Calculated properties

With r²SCAN+rVV10, we obtain for a C atom (in C4H10Al; bonded to 2 H, C and Al; one of 2 alike) of reacted AlEt3 (split into C4H10Al (on Si) and C2H5 (on Si)) on bare Si(100) slab with p(2×2) dimer buckling (surface concentration Γ = 0.85 nm⁻²) (remark: other products may be lower) a C–H bond length of 1.10 Å, a d_C-C of 1.53 Å, a C–Al bond length of 1.98 Å and a z − z(top heavy atom of the adsorbate-free surface) of 3.2 Å.

Calculations on a C atom (bonded to 3 H and C; C-C 1.52 Å) of intact adsorbed Ru(EtCp)2 on bare (111)-oriented iridium surface (surface concentration Γ = 0.98 nm⁻²) with r²SCAN+rVV10 (remark: partly dissociated, with a bond stretched by over 18%; at best metastable, as a reacted form is lower) yield a C–H bond length of 1.09 Å and a z − z(top heavy atom of the adsorbate-free surface) of 3.7 Å.